DFT results

We ran DFT (r2SCAN) on Ru2TaSi (P4/mmm) and found that its formation energy is -0.5 eV/atom.